AlPdPt2 (space group No. 69)
functional: MACE-MPA-0 (machine-learned potential)
volume: 15.1 Å³ per atom

ScBiSe (space group I4/mmm)
functional: LDA
computed band gap: 0.00 eV

ordered Sc0.2Al0.8N (space group No. 119), -1.5% uniaxial strain along [100]
functional: PBEsol
energy relative to the unstrained cell: 2.211 meV/atom
uniaxial stress, positive in tension: -4.171 GPa

ordered AlP0.6As0.4 (space group No. 160)
functional: LDA
mean electron mass: 0.32 electron masses

ZrTiSi4 (space group C2/m)
functional: SG4
energy of formation: -0.55 eV per atom

ordered Ge0.5Si0.5O2 (space group No. 65), -2% biaxial strain in the (001) plane
functional: r²SCANh
computed band gap: 5.31 eV

Lu3As2S (space group P-3m1)
functional: PBEsol
remark: without LO-TO splitting
top optical phonon: 274 cm⁻¹

In3NaP2Te2 (space group No. 115)
functional: r²SCAN
lowest optical phonon at the zone centre (negative if imaginary): 25.63 cm⁻¹

Ca2SnS3 (space group Immm)
functional: r²SCAN
mean electronic relative permittivity: 7.923
long-wavelength refractive index (mean over directions): 2.815

PbZnLi2O4 (space group No. 121)
functional: SevenNet-0 (machine-learned potential)
volume: 12.9 Å³ per atom

ZrNiCuSi2 (space group I-4m2), -1.2% uniaxial strain along [100]
functional: HISS
density of states within about 0.2 eV of the Fermi level: 0.178 states/eV per atom
energy relative to the unstrained cell: 1.352 meV/atom
uniaxial stress, positive in tension: -2.572 GPa

AlCuScLi (space group No. 216)
functional: HSE12s
computed band gap: 0.00 eV